r2SCAN + harmonic transition-state theory predicts that V_O near the Al2O3/Ge(001) interface (0.4 Å into the amorphous Al2O3 from interface 1, the upper (001) face of Ge against Al2O3, total charge +1, reaction: H in the O vacancy → the vacancy + H on a nearby anion) (remark: one path at one site in one model; an end point may not be fully relaxed; may include a change elsewhere in the stack; the products have a lower arrangement; only H's modes are counted, with one too many at the saddle; no tunnelling; not checked against measurements) has a H/D KIE for the reverse step at 125 °C of 1.1 and a H/D KIE for the reverse step at 400 °C of 1.1.

r2SCAN + harmonic transition-state theory gives near-interface oxygen vacancy in a-Al2O3/a-InGaZnO4 (6.6 Å into the amorphous InGaZnO4 from interface 2, total charge +2, reaction: H in the O vacancy + H on a nearby anion → the vacancy + H2) (remark: one path at one site in one model; only H's modes are counted; no tunnelling; not checked against measurements) a H/D KIE for the reverse step at 125 °C of 2.6 and a H/D KIE for the reverse step at 400 °C of 2.2.